Calculated properties

[PBEsol ΔSCF on HSE06 geometries] orthorhombic Hf0.5Zr0.5O2(100) on amorphous Al2O3, Al atom (bonded to 5 O at 1.79 to 1.86 Å; 2.4 Å from the defect's centre; 0.8 Å into the amorphous Al2O3 from the interface) at an O vacancy (charge +2; at the interface) in a stack (remark: atoms' shifts narrowly missed their lab check; one small model of the interface; the alloy is an ordered stand-in; the frozen core made Al's shifts 12% off in test molecules): Al 2p CLS vs. mean BE inside defect-free a-Al2O3 = -0.02 eV, Al 2p initial-state shift with respect to the average binding energy in the interior of the amorphous Al2O3 without the defect = 0.22 eV, total minus initial-state Al 2p BE shift, both measured from the mean line inside the amorphous Al2O3 with the defect absent = -0.24 eV
[harmonic transition-state theory on optB88-vdW//rev-vdW-DF2] dissociation of adsorbed Si2H6 into adsorbed SiH3SiH2 and H on Co/Si-terminated CoSi(100) with 8.5 preadsorbed Cl atoms per nm², in-plane cell area 1.17 nm² (remark: the same calculation in rev-vdW-DF2 missed its lab check on clean surfaces' barriers; the layer rearranges into a higher form than its reference, and a lower one may exist): log10(reaction probability per collision from the gas) at 300 °C, site blocking by the layer ignored = -14.6
[RPBE//rev-vdW-DF2] reaction Rh(C2H4)2(acac)* → Rh(C2H4)(acac)* + C2H4* on Rh(111) precovered with 10.2 Si per nm², 1.57 nm² cell, acac: acetylacetonate (remark: the surface itself rearranges; a bond is so stretched that an adsorbate may be little more than its pieces; an adsorbed state may be short-lived; no saddle was found on the path; further bonds break past the saddle): ΔE_max of the proposed path vs. adsorbed reactant = 0.27 eV
[transition-state theory on PBEsol with r2SCAN+rVV10's prefactor] single Ni atom adsorbed at an A-type, square-microfaceted step of Ir(111) (remark: the same calculation in r2SCAN+rVV10 missed its lab check on barriers; functionals disagree on its spin): downhill hop rate across the step edge, per path, 25 °C = 87000 s⁻¹, downhill hop rate across the step edge, per path, 100 °C = 2.9e+06 s⁻¹, downhill hop rate across the step edge, per path, 250 °C = 1.5e+08 s⁻¹, downhill hop rate across the step edge, per path, 400 °C = 1.4e+09 s⁻¹
[RPBE//r2SCAN+rVV10] Ge(100) slab with Cl surface coverage of 7.8 atoms per square nanometre, built from the bare p(2×2) surface with buckled dimers, reaction HCl(g) → Cl(surface) + 1/2 H2(g), surface area of 1.28 nm² per cell (remark: r2SCAN+rVV10 missed its lab check on metals; a rebuilt layer, which a real surface needn't reach): mean energy of reaction for building up this coverage from zero = -0.60 eV
[r2SCAN+rVV10//rev-vdW-DF2] N(CH3)2 adsorbed on the Ru/Si-terminated (110) facet of RuSi with CsCl-type structure at an Si precoverage of 14.4 per nm², in-plane cell area 0.97 nm² (remark: the same calculation in rev-vdW-DF2 missed its lab check on clean surfaces; the surface itself rearranges): ΔEf (vs. CH4(g), NH3(g), H2(g)) = 1.28 eV, ΔΔE_ads vs. clean surface (positive = weaker binding) = -0.43 eV
[PBE0-D3(BJ)/SMD//B3LYP-D4 with no outer waters and a literature proton hydration energy] reaction [Ru(C2H3O2)(H2O)5]⁺(aq) ⇌ [Ru(C2H3O2)(OH)(H2O)4](aq) + H⁺(aq), ligand, in any protonation state: acetate (remark: the same calculation in ωB97M-V/SMD missed its lab check; the method's mean absolute error on like measurements is 4.1 log units): pKa value at 25 °C = 12.6
[RPBE//r2SCAN+rVV10] AlN(10-10), with one NH2 on each top Al and one H on each top N, reaction N-H* + Ti(OiPr)4 → N-Ti(OiPr)3* + iPrOH (first ligand exchange), 0.93 nm² cell (remark: not checked against measurements): E_ads before reaction (negative = bound) = 0.59 eV, energy of reaction ΔEr (reactants and products both separated) = 1.53 eV, E(separated products) − E(separated reactants) at the best site found = 1.57 eV, energy change on going from infinitely separated reactants to surface-bound products, before any desorb = 2.47 eV, desorption energy E_des of the gaseous product = -0.94 eV
[r2SCAN ΔSCF on r2SCAN+rVV10 geometries] hydroxylated m-HfO2(001) at a bridging OH coverage of 7.6 nm⁻², Hf atom (in C7H12HfNO; bonded to O, N and 5 C, and to 3 O of the surface) of the adsorbed product of the step O-Hf(C5H5)(NMe2)2* + H2O → O-Hf(C5H5)(NMe2)(OH)* + HNMe2 (earlier: HfCp(NMe2)3 binds at O-H and loses NMe2 as HNMe2), areal coverage of 0.95 per square nanometer (remark: not checked against measurements; the product may have lower forms; less sure for a transition metal in a compound): Hf 4f7/2 BE shift vs. Hf bound to 3 N and 5 C in CpHf(NMe2)3 vapor = 1.11 eV, initial-state part of the Hf 4f7/2 shift (relative to Hf bonded to 3 N and 5 C in gaseous HfCp(NMe2)3) = 1.97 eV, final-state (screening) part of the Hf 4f7/2 shift (relative to Hf bonded to 3 N and 5 C in gaseous HfCp(NMe2)3) = -0.86 eV
[r2SCAN] orthorhombic zirconium disilicide (Cmcm, no. 63), free-standing (010) slab, 0.99 nm thick,, atomic layers: 6, termination: Si on Zr (both faces), unrelaxed first interlayer spacing: 2.14 Å, temperature: 300 K, current direction: [001] (remark: not checked against measurements): ballistic Landauer conductance per unit width at μ − EF = -0.2 eV = 10.5 G₀/nm, ballistic Landauer conductance per unit width at μ − EF = -0.1 eV = 11.3 G₀/nm, ballistic Landauer conductance per unit width at μ − EF = +0.1 eV = 9.14 G₀/nm, ballistic Landauer conductance per unit width at μ − EF = +0.2 eV = 7.68 G₀/nm
[RPBE on r2SCAN geometries] orthorhombic titanium monosilicide (Pnma, no. 62), titanium-site bismuth (remark: not checked against measurements): Bi impurity formation energy, referenced to bulk Bi and bulk Ti = 5.47 eV
[r2SCAN] HZO (Pc, no. 7), hafnium-site lanthanum adjacent to a vacant oxygen site, polar o-phase, (001) planes stacked Hf/Zr/Hf/Zr, q = -1, O site with 2 × d(Hf–O) of 2.04–2.13 Å and 1 × d(Zr–O) of 2.17 Å (remark: the vacancy's electrons may be shared out unevenly): net atomic charge from Bader analysis for one O atom 2.4 Å from the center of the defect = -1.32 e, mean QTAIM charge q(O) of 2 atoms 2.6 Å from the centre of the defect = -1.35 e, net atomic charge from Bader analysis for one O atom 2.7 Å from the center of the defect = -1.31 e, net atomic charge from Bader analysis for one Hf atom 2.8 Å from the center of the defect = 2.27 e, net atomic charge from Bader analysis for one Zr atom 2.8 Å from the center of the defect = 2.09 e, net atomic charge from Bader analysis for one O atom 2.8 Å from the center of the defect = -1.33 e
[r2SCAN+rVV10 on rev-vdW-DF2 geometries] clean RuAl(110), ordered monolayer of the phosphonic acid C18H39O3P (R-PO(OH)2 → RPO3H* + ½ H2, R = octadecyl) (remark: not checked against measurements; r2SCAN+rVV10's magnetism here may be an artefact; a small difference, which magnifies errors): incremental reaction energy per added molecule (3.19 → 3.99 nm⁻², negative if exothermic) = -3.0 eV
[r2SCAN] amorphous oxide with a metal composition of In:Ga:Zn = 2:3:1, Ga atom (neighbours O at 1.82, 1.89 and 1.91 Å; H at 1.57 Å; nearest metal In at 2.96 Å; 1.57 Å from the defect) at an O vacancy holding one H (charge -1; as H on metal; the missing O was bonded to 2 In, 1 Ga and 1 Zn; nearest metals In at 2.1 Å, Zn at 2.1 Å, Ga at 2.3 Å, In at 2.9 Å and Ga at 3.4 Å) (remark: not checked against measurements; a learned potential made the glass; it may ionize in a larger cell; metals trap two of the electrons, and in HSE06 such forms are almost never as stable as charge +1; without the cell's charged background, about 0.2 eV higher per unit of positive charge; with the core hole its sign may differ): Ga 1s binding energy shift in the initial-state approximation, relative to the Ga mean in the pristine film = -0.21 eV, initial-state chemical shift of the Ga 1s XPS binding energy from the same atom's defect-free value = 0.29 eV
[HSE06 on r2SCAN geometries] amorphous In-Zn-O with In:Zn = 1:5, Zn atom (bonded to 5 O; 3.94 Å from the defect) at an O vacancy holding two H (charge +2; as one H on metal and a hydroxyl; the missing O was bonded to 4 Zn; nearest metals Zn at 1.9 Å, Zn at 2.0 Å, Zn at 2.2 Å, Zn at 2.4 Å and Zn at 2.7 Å) (remark: such values missed their lab check; a learned potential made the glass): C_Q (e²qQ/h) of ⁶⁷Zn = 10.6 MHz
[PBEsol] sigma-5 (210)[001] symmetric tilt grain boundary in fcc Au with O impurity, 1 solute atom per 0.76 nm² (remark: only its sign in r2SCAN was checked against measurements): Rice-Wang change in work of separation per solute atom, solute at its most stable site on either fracture surface (negative if embrittling) = -1.02 eV
[PBE0-D3(BJ)//ωB97X-D3(BJ)] gas-phase ligand exchange Rh(Me-amd)(CO)2 + GeH4 → RhH(CO)2 + GeH3N(C(CH3)(NCH3))(CH3), Me-amd: N,N'-dimethylacetamidinate (remark: not checked against measurements; the saddle lies below the separated products): activation enthalpy ΔH‡ at 298 K for the singlet pathway from isolated reactants = 54.0 kJ/mol
[r2SCAN] amorphous In-Zn-O with In:Zn = 1:3, O atom (bonded to 1 In and 3 Zn; 3.73 Å from the defect) at an O vacancy (charge +2; the missing O was bonded to 4 Zn; nearest metals Zn at 1.9 Å, Zn at 2.1 Å, Zn at 2.4 Å, Zn at 2.9 Å and Zn at 2.9 Å) (remark: such values missed their lab check; a learned potential made the glass; the sign means little, as η is near 1): ¹⁷O quadrupole coupling constant (C_Q) = 2.56 MHz, asymmetry ηQ of the quadrupole coupling tensor = 0.90
[rev-vdW-DF2] atomic S on the ferromagnetic Ni(100) surface, 1.8 S atoms/nm², most stable site: height of S relative to the top atomic plane of the clean surface = 1.34 Å, distance between S and the closest Ni atom = 2.19 Å, atoms-in-molecules (AIM) charge of sulfur = -0.45 e, change in the slab's magnetic moment = -1.2 μ_B
[PBEsol] rock-salt CaO with 4 Sr for Ca in 16 formula units, one quasi-random cell, stress-free, space group Fmm2 (remark: not checked against measurements): lowest zone-center optical phonon frequency of the 32-atom cell without LO-TO splitting = 127 1/cm, highest zone-centre optical phonon frequency in the 32-atom cell without LO-TO splitting = 490 1/cm
[DD-PBE0 on HSE06 geometries] monoclinic IGZO (P2/m, no. 10), gallium-site manganese, Ga and Zn ordered in rows, charge -1, spin 5/2, about Cs symmetry, nucleus: Zn with 4 O at 1.93 to 2.01 Å, 3.33 Å from the atom with the most spin, mean of 2 alike (remark: the sign means little, as η is near 1): ⁶⁷Zn quadrupolar coupling constant CQ = -8.97 MHz
[r2SCAN on r2SCAN+rVV10 geometries] clean β-Si3N4(10-10) surface, reacted aniline (split into C6H6N (on Si) and H (on N)), areal coverage of 0.76 per square nanometer (remark: other products may be lower): ΔVL on adsorption with respect to the adsorbate-free substrate = -1.34 eV
[r2SCAN] hexagonal titanium diboride (P6/mmm, no. 191), bound C–vacancy pair, with the vacancy on the B site,, C in 3-fold B coordination (remark: not checked against measurements): vacancy trapping energy of interstitial carbon neglecting zero-point energy (positive when trapping is favorable) = 7.94 eV, interstitial C–vacancy binding energy including zero-point energy (positive = attractive) = 7.99 eV
[ωB97M-V/SMD//B3LYP-D4 with no outer waters] aqueous [Mn(C2H5O7P2)(H2O)4]⁻ ion, octahedral, sextet, ligand bound by 2 phosphoryl O, protonated at alcohol O and phosphoryl O; ligand, in any protonation state: 1-hydroxyethane-1,1-diphosphonate: minimum WBI(Mn–O_phosphoryl, ligand) = 0.17, max. Wiberg bond order Mn···O (ligand phosphoryl) = 0.21, lowest Wiberg index between manganese and an aqua ligand = 0.14, highest WBI among the Mn–H2O bonds = 0.15
[r2SCAN+rVV10] a free-standing (112) film of 8 cation layers cut from tetragonal (P42/nmc) ZrO2, indexed on a 3.6 × 3.6 × 5.2 Å cell, 1×2 cell, bare (remark: not checked against measurements; it may have no barrier to the lower form; only metastable): E_rel with respect to the lowest minimum located for this film = 32 meV per cation
[r2SCAN] amorphous Ga-Zn oxide (Ga:Zn = 1:2), Zn atom (bonded to 5 O at 1.94 to 2.19 Å), defect-free, quenched sample 3 (remark: such values missed their lab check; a learned potential made the glass): C_Q (e²qQ/h) of ⁶⁷Zn = 25.1 MHz, asymmetry ηQ of the quadrupole coupling tensor = 0.85
[r2SCAN] RhSi (Pnma), Au migration by the interstitial mechanism, axes b < a < c: Bader charge of Au in the lowest-energy configuration = -0.81 e, magnetic moment of the gold atom in the minimum-energy configuration = 0 μ_B, defect-induced volume change upon relaxation, lowest-energy state = 24.9 Å³, minimum Au-Si distance in the ground state = 2.38 Å, minimum Au-Rh distance in the ground state = 2.60 Å
[HSE06 ΔSCF on r2SCAN+rVV10 geometries] adsorbate-free 4H-SiC(11-20) surface, C atom (in CH3; bonded to 3 H, and to Si of the surface) of reacted GaMe3 (split into C2H6Ga (on C) and CH3 (on Si)), areal coverage of 0.93 per square nanometer (remark: not checked against measurements; other products may be lower): C 1s binding energy shift with respect to C bound to 3 H and one Ga in gaseous trimethylgallium = -0.89 eV
[HSE06 (relaxed in HSE06)] a-In-Ga-Zn-O (In:Ga:Zn = 1:3:2) containing an O_i defect, averaged over sites, EF = CBM, ½O2 reference (remark: a learned potential made the glass; not checked against measurements, and a related check on crystals missed): E_form, charge state -1 = 0.07 eV
[r2SCAN] cubic trinickel silicide (Pm-3m, no. 221), vacancy-assisted indium migration, starting from In_Ni + V_Ni, lowest-energy pair with In moved to the Si site (remark: not checked against measurements; an upper bound; activation energies built on it missed their lab check): migration energy for three-dimensional diffusion = 1.41 eV, highest saddle-point energy for solute jumps, relative to the most stable solute–vacancy pair = 0.53 eV
[RPBE//rev-vdW-DF2] dissociation of Si(CH3)3(OC(CH3)(CHC(CH3)(O)))* into Si(CH3)2(OC(CH3)(CHC(CH3)(O)))* and CH3* on Pt(111) (remark: not checked against measurements): surface reaction energy ΔE, each adsorbate in its own cell = -0.70 eV
[r2SCAN] amorphous In-Ga-O with In:Ga = 1:1, Ga atom (neighbours O at 1.87, 1.88, 1.88, 1.93 and 2.11 Å; nearest metal Ga at 3.12 Å; 5.09 Å from the defect) at an O vacancy with one H 3.4 Å away (charge 0; as H on metal; the missing O was bonded to 3 In and 1 Ga; the metals nearest to the vacant site are In at 1.6 Å, Ga at 2.2 Å, In at 2.3 Å, In at 3.3 Å and Ga at 3.6 Å) (remark: not checked against measurements; a learned potential made the glass; this method's Ga and In couplings were 30 to 70% too small in two measured radicals; the isotropic part lacks core polarization; this form is never the stable one in HSE06): ⁶⁹Ga isotropic HFC constant = 26.6 MHz, smallest-magnitude principal value of the ⁶⁹Ga hyperfine tensor = 24.6 MHz, ⁶⁹Ga hyperfine tensor eigenvalue of second-largest magnitude = 25.0 MHz, ⁶⁹Ga hyperfine tensor eigenvalue of greatest magnitude = 30.2 MHz